First-principles data

Compound, System, Functional, Remark, Energy relative to rutile [meV per formula unit]
α-PbO₂-type TiO₂ with 4 Al and 4 Sb both substituting for Ti per 8 formula units, "energetically preferred among sampled configurations, mechanically free", HSE06 on r2SCAN+rVV10 geometries, the same calculation in r2SCAN+rVV10 missed its lab check; these methods wrongly put other TiO2 phases below rutile; the α-PbO2-type cell's phonons weren't tested, 28.5
α-PbO₂-like TiO₂ with Hf occupying 4 of the Ti sites in 8 formula units, "1 SQS cell, stress = 0", r2SCAN+rVV10, this method missed its lab check; these methods wrongly put other TiO2 phases below rutile; the α-PbO2-type cell's phonons weren't tested, -66.9